At the r2SCAN+rVV10 level, wurtzite-type GaN with indium substituted on 41.7% of the cation sites (σ = 0, single SQS configuration, Ga28In20N48) shows an average Z*_Born(Ga) for directions perpendicular to c of 2.70 e, a mean Z*∥(Ga), parallel to c of 2.84 e, an average Z*_Born(In) for directions perpendicular to c of 2.80 e, a mean Z*∥(In), parallel to c of 2.96 e, an average Z*_Born(N) for directions perpendicular to c of -2.74 e and a mean Z*∥(N), parallel to c of -2.89 e.